Simulation summary

1. MoF adsorbed on Mo(111): rev-vdW-DF2 (remark: this method missed its lab check) formation energy w.r.t. Mo(s) + HF(g) + H2(g) -1.57 eV
2. cyclo[C(CHCH)CHCHCHCHCH] adsorbed on Ru(10-11): rev-vdW-DF2 (remark: this method missed its lab check) E_f (vs. CH4(g), H2(g)) 5.31 eV
3. SiHOC(CH3)(CHC(CH3)(O)) adsorbed on Co/Si-terminated CoSi(100): rev-vdW-DF2 (remark: this method missed its lab check) formation energy ΔEf with respect to gaseous CH4, H2O, SiH4 and H2 2.70 eV
4. interstitial O in amorphous InGaZnO4, at a site where it rests at charge 0 as a peroxide ion, with O bonded to Ga at 1.98 Å, Zn at 2.23 Å, In at 2.25 Å, and O bonded to Ga at 1.97 Å, Zn at 2.43 Å, Fermi level at the conduction band minimum, against ½O2: HSE06 (remark: a learned potential made the glass; not checked against measurements, and a related check on crystals missed; a single hole may be bound too weakly; one site in one model) charged-state formation energy (q = -1) 0.00 eV
5. F interstitial in amorphous In-Ga-Zn-O (In:Ga:Zn = 2:1:1), site of a twofold-coordinated fluoride anion at charge -1, F–Ga and F–In distances of 1.99 and 2.19 Å respectively, Fermi energy at the conduction band edge, with respect to ½F2: r2SCAN (remark: a learned potential made the glass; not checked against measurements; one site in one model) charged-state formation energy (q = -1) -2.99 eV
6. Al(CH3)Cl adsorbed on Cu(111): r²SCAN+rVV10//rev-vdW-DF2 (remark: the same calculation in rev-vdW-DF2 missed its lab check) formation energy relative to Al(s), CH4(g), HCl(g) and H2(g) -1.60 eV
7. CH3C(C)NH2_ads on rhodium (111): rev-vdW-DF2 (remark: this method missed its lab check) ΔEf (vs. CH4(g), NH3(g), H2(g)) 1.97 eV
8. SiCl2I(ads) on TiSi2(021) (C49 structure, Si termination, a < c < b): r²SCAN+rVV10//rev-vdW-DF2 (remark: the same calculation in rev-vdW-DF2 missed its lab check; the surface itself rearranges; a bond is so stretched that an adsorbate may be little more than its pieces; some starts fell apart, so it may be short-lived) formation energy ΔEf with respect to gaseous HCl, SiH4, HI and H2 -3.40 eV